According to DFT (r2SCAN), cubic AlAgLi2 in F-43m has a formation energy of -0.23 eV/atom. At the G0W0 from r2SCAN level, monoclinic LaPSe4 in P21/m shows a calculated band gap by G0W0 of 2.29 eV. At the DFT (r2SCAN) level, interstitial P in orthorhombic Rh2As in Pnma (remark: with the framework broken) shows a binding energy of one added P atom of -0.56 eV. At the DFT (r2SCAN) level, tetragonal AlZn2AgSe4 in I-42m shows a volume of 23.6 Å³/atom. At the r2SCAN+rVV10 level, trigonal AlGeSb in P-3m1 shows a bulk modulus of 57 GPa. At the DFT (r2SCAN) level, Bi16Zr7SiO40 in Cm shows a magnetic moment of 0.00 μB/atom. According to DFT (r2SCAN), a (112)-oriented tetragonal Co2Fe3 surface in I4/mmm has a work function of 4.35 eV. According to hybrid DFT (HSE06), Ho4Zr3O12 in P-1 (remark: 4f levels left out) has a calculated least direct gap of 5.99 eV and a calculated band gap with spin-orbit coupling of 5.84 eV. According to DFT (r2SCAN), tetragonal Cu3Sc in I4/mmm has a shear modulus of 43 GPa and a Young's modulus of 114 GPa. According to r2SCAN+U, a (111)-oriented cubic VGa3O6 surface in Ia-3 (on: cation) has an adsorption energy of H2O on a metal or metalloid ion of -1.08 eV, an adsorption energy of NH3 on a metal or metalloid ion of -1.27 eV and an adsorption energy of H2O on a metal or metalloid ion less that of NH3 of 0.19 eV. At the hybrid DFT (HSE06) level, sulvanite-type NbCu3Te4 shows a calculated least direct gap of 2.03 eV. According to DFT (r2SCAN), orthorhombic FeVAs2 in Pmc21 has a shear modulus of 70 GPa and a Young's modulus of 166 GPa. At the DFT (r2SCAN) level, the (100) surface of SrMg8Al4 in I4/mmm shows a surface energy of 0.76 J/m2. At the DFT (r2SCAN) level, a (210)-oriented orthorhombic TiHfAs surface in Pnma shows an adsorption energy of F by r2SCAN of -2.828 eV. At the the study of doping limits (r2SCAN+rVV10, against HSE06's band edges) level, rhombohedral HoRbTe2 in R-3m shows a n-type doping limit below the conduction-band bottom of -0.86 eV, a p-type doping limit above the valence-band top of -0.63 eV and a higher doping limit of -0.63 eV. According to DFT (r2SCAN), a (331)-oriented cubic Ti2In2O7 surface in Fd-3m has a surface energy of 0.96 J/m2. According to DFT (r2SCAN), a (001)-oriented tetragonal Fe5GeB2 surface in I4/mcm has an adsorption energy of H by r2SCAN of -0.366 eV, an adsorption energy of CO by r2SCAN of -1.42 eV and an adsorption energy of H less that of CO by r2SCAN of 1.06 eV. At the DFT (r2SCAN) level, a (110)-oriented tetragonal Cu2AgSbTe4 surface in I-42m shows a surface energy of 0.28 J/m2. According to r2SCAN+rVV10, tetragonal SnHg2Er in P4/mmm (remark: 4f moments left out) has a magnetic moment of 0.00 μB/atom. At the DFT (r2SCAN) level, interstitial B in orthorhombic ZnTi3N in Cmcm shows a binding energy of one added B atom of -0.67 eV, a volume that one added B atom takes up of 8.6 Å³ and a change of the cell's net moment with one B atom added of 0.00 μB. According to r2SCAN+U, rhombohedral FeSnB2O6 in R-3 has a calculated least direct gap of 2.47 eV. According to DFT (r2SCAN), a (10-11)-oriented rhombohedral RhLa3O6 surface in R-3 (remark: may be polar) has a surface energy of 1.15 J/m2. At the r2SCAN+U level, BiNiVO5 in P-1 shows a density of 6.18 g/cm³ and an energy above competing phases of -4 meV/atom. According to DFT (r2SCAN), interstitial Cl in Hf4CO in P21/c has a change of the cell's net moment with one Cl atom added of 0.00 μB. According to DFT (r2SCAN), orthorhombic NiSc2Si3 in Pmmn has a calculated band gap of 0.00 eV. According to DFT (r2SCAN), a (001)-oriented tetragonal HgZr surface in P4/mmm has a surface energy of 1.67 J/m2. According to r2SCANh, triclinic Al8Ag7NaO16 in P1 has a calculated band gap with spin-orbit coupling of 2.27 eV, a density of 5.14 g/cm³ and an energy above competing phases of 59 meV/atom. According to DFT (r2SCAN), a (110)-oriented tetragonal SnIr2Dy2 surface in P4/mbm (remark: perhaps lowered by a distortion) has a surface energy of 1.33 J/m2. According to HSEsol, tetragonal SnIn8Cu7Te16 in I-4 has a density of 5.94 g/cm³ and an energy above competing phases of 73 meV/atom. At the r2SCAN+rVV10 level, a (105)-oriented tetragonal AlCdAgTe3 surface in I-42d (remark: perhaps lowered by a distortion) shows a surface energy of 0.44 J/m2. According to hybrid DFT (HSE06), orthorhombic Ga2Ca2O5 in Ima2 has a calculated band gap of 4.03 eV. At the the study of a defect (r2SCAN, against HSE06's band edges, with one trapped carrier's self-interaction removed) level, interstitial F in rhombohedral IrSc3O6 in R-3 shows a defect's formation energy in mid-gap, under the growth that favours it of 0.55 eV and an interstitial's formation energy in mid-gap, from its element of -2.75 eV.